Simulation summary

* Ti6PdPt (Pm-3): OFR2 volume 15.7 Å³ per atom
* CuCoPtSc (Pmmm): optB88-vdW net moment 0.15 μB per atom
* Mg5Eu (Cmmm): DFT (r2SCAN) (remark: not the ground state) energy of formation -0.02 eV per atom
* ordered Sn0.5Si0.5O2 (P312), +3% biaxial strain parallel to (0001): PBEsol0 calculated band gap 4.51 eV
* ordered AuCd0.5Zn0.5 (P4/mmm): SevenNet-l3i5 (machine-learned potential) (remark: doubtful: it relaxed to a cell whose proportions differ from the given one's by over 8%) volume 17.8 Å³ per atom
* Ga2Mg2S5 (P-3m1), +1% biaxial strain parallel to (0001): PET-OMat-S+D3(BJ) (machine-learned potential) energy relative to the unstrained cell 1.729 meV/atom, mean in-plane stress, positive in tension 1.367 GPa
* Hg2CdMgSe4 (Pmm2): DFT (r2SCAN) energy of formation -0.67 eV per atom
* BaP (P-6m2): DFT (LDA) energy of formation -0.98 eV per atom